DFT results

The (211) face of intermetallic TiHg [P4/mmm, #123] was studied in DFT (r2SCAN), where its WF equals 4.0 eV.